DFT results

RhNi2Mg3 (space group P4/mmm, No. 123) / rVV10 / cell volume per atom 14.6 Å^3/atom
MnPd2PtO6 (space group Cmmm, No. 65) / OFR2 / cell volume per atom 11.1 Å^3/atom
Zr2PdAu3Al2 (space group P3m1, No. 156) / DFT-r2SCAN / cell volume per atom 18.1 Å^3/atom
InPO4 (space group Cmcm, No. 63), in the unit cell of BiPO4 / GW (G₀W₀@PBEsol) / calculated minimum vertical band gap 2.917 eV
LuGa4AlP6 (space group P3m1, No. 156) / PET-OMat-S (machine-learned potential) / elastic stiffness coefficient c11 112.3 GPa / elastic stiffness coefficient c12 55.63 GPa / elastic stiffness coefficient c13 37.22 GPa / elastic stiffness coefficient c33 151.2 GPa / elastic stiffness coefficient c44 -73.73 GPa
Ge3Si11 (space group R3m, No. 160), +2.4% strain along the [1-100] axis, no transverse cell relaxation / DFT-r2SCAN (remark: without LO-TO splitting) / ω_max(Γ) 496 cm-1
Pb2ZnSnSe4 (space group R-3m, No. 166) / DFT-HSE06 / ΔE_f -0.50 eV/atom
Al4NP2Sb (space group P3m1, No. 156) / DFT-PBEsol / DOS near E_F (about ±0.2 eV) 0.124 states/eV per atom / arithmetic mean of the Voigt and Reuss shear moduli 20.56 GPa / E_VRH 56.85 GPa / elastic stiffness coefficient c11 94.34 GPa / elastic stiffness coefficient c12 74.20 GPa / elastic stiffness coefficient c13 59.08 GPa
Fe7Ni (space group Im-3m, No. 229) / DFT-PBEsol (remark: without LO-TO splitting) / ω_max(Γ) 327 cm-1
ZrCoNi4 (space group F-43m, No. 216), pressurized to 2.5 GPa / HSE12s (remark: doubtful: the run may have ended in a false, metastable or unconverged electronic or spin state) / net magnetization 0.64 μB/atom
Ti2ZnN MAX phase, (0001) biaxial strain, ε = +2% / HISS / cell volume per atom 13.2 Å^3/atom
Pb6SeTe5 (space group C2/m, No. 12) / AM05 (remark: doubtful: it includes the strain energy of another functional's geometry) / ΔE_f -0.39 eV/atom
YAgTe2 (space group P-421m) / DFT-PBEsol (remark: without LO-TO splitting) / ω_max(Γ) 177 cm-1
Ti2PtS4Se2 (space group P3m1, No. 156) / PBEsol+SOC / DOS near E_F (about ±0.2 eV) 0.239 states/eV per atom
W3Rh (space group Pm-3n, No. 223) / DFT-HSE06 / bulk modulus B_0 320 GPa
Ge5SSe2Te2 (space group R3m, No. 160), (0001) biaxial strain, ε = -1% / DFT-HSE06 / calculated minimum vertical band gap 0.816 eV / elastic strain energy 1.503 meV/atom / direction-averaged in-plane stress σ_ip (positive for tension) -0.981 GPa
SrMg5P4 (space group P-3m1, No. 164) / DFT (LDA) / average electron effective mass 0.47 m0
Sr2CuInO3S (space group P4/nmm, No. 129) / MACE-MPA-0 (machine-learned potential) / cell volume per atom 16.8 Å^3/atom
CsKS (space group F-43m) / DFT-PBEsol / average electron effective mass 0.35 m0
Ta4Mo (space group C2/m, No. 12) / DFT-PBEsol / bulk modulus B_0 220 GPa
BaSrAu2 (space group P4/mmm) / DFT-HSE06 / bulk modulus B_0 35 GPa
La2Y3Ta2O12 (space group C2/m, No. 12) / DFT-PBEsol / bulk modulus B_0 154 GPa
Pt5Pd (space group Cmmm, No. 65), under +1.5% shear between [001] and [100] / DFT (LDA) / calculated band gap E_g 0.00 eV
ordered Mg0.8Cd0.2Te (space group I-4m2, No. 119) / DFT-r2SCAN / hole effective mass m_h* harmonically averaged over directions 0.443 m0 / arithmetic mean of the Voigt and Reuss shear moduli 13.86 GPa / E_VRH 37.11 GPa / elastic stiffness coefficient c11 61.08 GPa / elastic stiffness coefficient c12 21.93 GPa
Ba2PbSnSe3S (space group Pm), -1% uniaxial strain along [001] / DFT-HSE06 / calculated band gap E_g 1.84 eV
Hf3Pd (space group P4/mmm, No. 123) / DFT (LDA) / lowest optical phonon frequency at Γ (imaginary shown as negative) 96.28 cm-1
Rb4AuCl3 (space group Pm-3m) / DFT-PBEsol / hole effective mass m_h* harmonically averaged over directions 0.961 m0 / arithmetic mean of the Voigt and Reuss shear moduli 7.47 GPa / E_VRH 19.19 GPa / elastic stiffness coefficient c11 35.19 GPa / elastic stiffness coefficient c12 4.64 GPa
Fr2AsOCl4F (space group I4mm) / DFT-r2SCAN / highest Gamma-point phonon wavenumber of the calculated cell 851.9 cm-1 / alloy formation enthalpy from the I4mm parent compounds Fr2AsOF5 and Fr2AsOCl5 5.917 meV/atom
KAgSe (space group Cmcm, No. 63) / DFT-r2SCAN / calculated minimum vertical band gap 2.516 eV
Ba4LiAg3P4 (space group Imm2, No. 44) / SCAN0 / calculated band gap E_g 1.79 eV
NiSiO3 (space group R-3, No. 148), [0001] axis strained uniaxially by -0.75% / MACE-MPA-0 (machine-learned potential) / lowest optical phonon frequency at Γ (imaginary shown as negative) 164.1 cm-1
AgInSb (space group Ima2, No. 46) / DFT-PBEsol / lowest optical phonon frequency at Γ (imaginary shown as negative) 35.61 cm-1 / total EPC strength λ 1.048 / 300 K electron mean free path 3.877 nm